Crystal  Space group  System  Method  Remark  Surface energy [J/m2]
tetragonal HgO  -  (213) face  DFT-r2SCAN  -  0.16
VCr  Pm-3m  (310) face, non-spin-polarized  DFT-PBEsol  -  3.52
HfPdSi  Pnma  (210) face  DFT-r2SCAN  -  1.87
Sc5Si3  P63/mcm  (10-12) face  DFT-r2SCAN  -  1.42
Ba4Cu2O7  Cmmm  (131) surface  DFT-r2SCAN  -  0.53
NdVO3  P21/m  (-112) surface  r2SCAN+U  -  1.43
La2Cu2Al  P4/mbm  (110) surface  r2SCAN+rVV10  -  1.22
Y2Bi2O7  P21  (21-2) surface  DFT-r2SCAN  may be polar  0.83